Computed values

| compound | system | functional | remark | Voronoi spin population of the atom [electrons] |
|---|---|---|---|---|
| diamond cubic silicon | divacancy (V_Si–V_Si), charge +1, spin 1/2, about C2h symmetry, nucleus: Si with 3 Si at 2.33 to 2.34 Å, with the most spin, mean of 2 alike | PBEsol on HSE06 geometries | the ground state is unsure; not the lowest state that a search found | 0.255 |